## *Co(CO)3(NO) → *Co(CO)3 + *NO on CoAl(110) (Al/Co-terminated, Co precoverage 17.6 nm⁻²), 0.91 nm² cell
harmonic transition-state theory on rev-vdW-DF2 results
remark: this method missed its lab check on clean surfaces' barriers; it may split as it lands; no saddle was found on the path; may be too fast, as any rise to the separated fragments isn't counted
log₁₀ of the forward rate constant kf (s⁻¹) at 200 °C: 6.9
log₁₀ of the forward rate constant kf (s⁻¹) at 300 °C: 8.2
log₁₀ of the forward rate constant kf (s⁻¹) at 400 °C: 9.2

## GeO2(110) (rutile, initially clean) following 1:2 O-to-F exchange of 8.4 O/nm², removal of one surface atom as GeF4(g), 1.07 nm² cell
r2SCAN+rVV10 results
remark: not checked against measurements; an upper bound; sensitive to the slab's thickness
energy cost of removal at the easiest site found, with any ligands abstracted from the surface: 1.28 eV

## amorphous mixed oxide of indium, gallium and zinc in the atomic proportions 2:3:1, O atom (bonded to 3 Ga; 2.84 Å from the defect) at interstitial H (charge -1; as H on metal; nearest metals Ga at 1.7 Å, In at 2.2 Å, Ga at 2.8 Å, Zn at 2.9 Å and In at 3.0 Å)
r²SCAN results
remark: not checked against measurements; a learned potential made the glass; usually not the lowest form at this charge; includes a lasting rearrangement of the glass; without the cell's charged background, about 0.2 eV higher per unit of positive charge; with the core hole its sign may differ
O 1s BE shift (initial state only) vs. mean O BE of the defect-free film: 0.28 eV
O 1s binding energy shift in the initial-state approximation, relative to the same atom without the defect: 0.05 eV

## dizinc stannate (Zn2SnO4) (P4_122), interstitial C (C_i), with the pure elements as reservoirs
r2SCAN with HSE06 band edges results
remark: a lower state may be missing; an unsure finite-size correction; not checked against measurements
ΔHf (EF = E_VBM + Eg/2): 1.57 eV
thermodynamically stable charge state at EF = E_VBM + Eg/2: 4 e

## titanium diboride (TiB2) (P6/mmm), vacancy-mediated Ir diffusion, on Ti's site, paired with a vacancy of Ti
optB86b-vdW on r2SCAN geometries results
remark: the same calculation in r2SCAN missed its lab check; may not be converged with the cell's size
activation energy of diffusion at a fixed vacancy concentration: 4.67 eV

## the aqueous cleavage of the Ga-O bond of GaCl2(H2O)-OGa(OH)2(H2O) (a cluster model of Ga2O3) by acid hydrolysis with H3O⁺, 3 further explicit waters, etchant at 1 mol/L, hydrolysis
PBE0-D3(BJ)/SMD//B3LYP-D4 results
remark: this method missed its lab check; includes the metal's uptake of water; the metal may hold too few waters; forms with a further bridge, which can be much lower, were left out
ΔGRC relative to isolated reactants (T = 25 °C): -5.9 kJ/mol
ΔGTS relative to the free reactants for Ga–O bond scission at 25 °C: 21.4 kJ/mol
G_rel of the product complex (25 °C, reference: infinitely separated reactants): 4.4 kJ/mol

## gas-phase protolysis Pt(MeCp)(CH3)F2 + HF → Pt(MeCp)F3 + CH4
transition-state theory with Eckart tunneling on PW6B95-D3(BJ)//ωB97X-D3(BJ) results
remark: the same calculation in ωB97M-V missed its lab check on rates
log10(k∞/cm³ molecule⁻¹ s⁻¹) at 100 °C: -35.5
log10(k∞/cm³ molecule⁻¹ s⁻¹) at 200 °C: -30.8
log10(k∞/cm³ molecule⁻¹ s⁻¹) at 300 °C: -27.7
log10(k∞/cm³ molecule⁻¹ s⁻¹) at 400 °C: -25.4

## hydroxylated monoclinic ZrO2(-111), with 4.5 bridging OH per nm², surface O atom (bonded to 3 Zr, and to C of the adsorbate; 0.6 Å below the adsorbate-free surface's top heavy atom) beside intact adsorbed hexafluorobutadiene, coverage 0.75 per nm²
r2SCAN ΔSCF on r2SCAN+rVV10 geometries results
remark: its lab check passed, but had no case like this
BE(O 1s) relative to E_vac of the surface prior to adsorption (single-line experimental calibration): 536.82 eV
ΔEB(O 1s) relative to the substrate line: 2.16 eV
initial-state part of BE(O 1s) − BE(substrate O 1s): 1.24 eV
final-state relaxation term in BE(O 1s) − BE(substrate O 1s): 0.92 eV